{"compound": "YPd4Zn8", "space_group": "C2/m, #12", "method": "r²SCAN", "lattice constant a [Å]": 10.20, "lattice constant b [Å]": 8.680, "lattice constant c [Å]": 5.411}
{"compound": "CdZnO2", "space_group": "R3m, #160", "system": "substitutional chlorine impurity at the oxygen site (next to 3 Cd and 1 Zn), 1 of 16 replaced", "method": "r²SCAN", "lattice constant a [Å]": 3.378, "lattice constant c [Å]": 34.70, "mean distance from the doped site to its 4 nearest neighbours [Å]": 2.473, "change in volume per atom [%]": 2.858}
{"compound": "CoPt2Cu", "space_group": "R-3m", "system": "(10-10) surface, 7.8 Å film", "method": "EAM (force field)", "surface energy [J/m2]": 2.6}
{"compound": "Cr3Si-type Mo3Pt", "system": "substitutional silicon impurity at the platinum site, 1 of 8 replaced", "method": "r2SCAN+SOC", "substitution energy [eV]": -0.9}
{"compound": "Sc2SbSe", "space_group": "P-6m2, #187", "method": "HSE", "density of states within about 0.2 eV of the Fermi level [states/eV per atom]": 0.364, "mean Fermi velocity [10⁵ m/s]": 5.327}
{"compound": "6H-BaFeO3", "space_group": "P63/mmc, #194", "system": "substitutional scandium impurity at the barium site (site 2 of 2), 1 of 6 replaced", "method": "GGA-PBEsol", "density of states within about 0.4 eV of the Fermi level [states/eV per atom]": 0.334, "spin polarisation near the Fermi level [%]": -74.10, "net spin moment of the cell [μB]": 19, "largest spin moment on one atom [μB]": 3.566}
{"compound": "BaHfAs2", "space_group": "P63/mmc, #194", "system": "neutral hafnium self-interstitial, periodic cell with 32 atoms", "method": "GGA-PBEsol", "density of states within about 0.4 eV of the Fermi level [states/eV per atom]": 0.295}
{"compound": "Ir2In3", "space_group": "P-3m1, #164", "system": "(0001) surface plane, film 16.5 angstroms in thickness", "method": "HSE", "density of states within about 0.2 eV of the Fermi level [states/eV per atom]": 0.422}
{"compound": "Sr4PBiO", "space_group": "I4mm, #107", "system": "substitutional antimony impurity at the bismuth site, 1 of 5 replaced", "method": "vdW-DF", "substitution energy [eV]": -0.4}
{"compound": "Mg3PdAl3Ge2", "space_group": "P-62m, #189", "system": "(10-10) surface plane, film 5.8 angstroms in thickness", "method": "WC", "density of states within about 0.2 eV of the Fermi level [states/eV per atom]": 0.384}
{"compound": "V4GaC3", "space_group": "P63/mmc, #194", "system": "substitutional boron impurity at the carbon site (site 1 of 2), B doping level: 5.56%", "method": "r²SCAN", "lattice constant a [Å]": 2.918, "lattice constant c [Å]": 22.48, "mean distance from the doped site to its 6 nearest neighbours [Å]": 2.117, "change in volume per atom [%]": 0.256}
{"compound": "PtPd2Cu", "space_group": "Cmcm, #63", "system": "(001) surface plane, film 9.6 angstroms in thickness", "method": "EAM (force field)", "surface energy [J/m2]": 1.9}
{"compound": "Nb2PtSi2", "space_group": "C2/m, #12", "system": "substitutional gold impurity at the platinum site, 1 of 6 replaced", "method": "r²SCAN", "substitution energy [eV]": 1.8}
{"compound": "SrAu3Zn2", "space_group": "P6/mmm, #191", "method": "r2SCAN+SOC", "formation energy [eV/atom]": -0.5}
{"compound": "beta-indium monoselenide", "system": "substitutional zinc impurity at the selenium site, 1 of 16 replaced", "method": "r2SCAN+D3(BJ)", "remark": "doubtful", "substitution energy [eV]": 3.2}
{"compound": "rock-salt chromium nitride", "space_group": "Fm-3m, #225", "system": "substitutional gallium impurity at the chromium site, 1 of 16 replaced", "method": "MS1", "remark": "not the ground state", "density of states within about 0.4 eV of the Fermi level [states/eV per atom]": 0.427, "spin polarisation near the Fermi level [%]": 72.06, "largest spin moment on one atom [μB]": 2.731}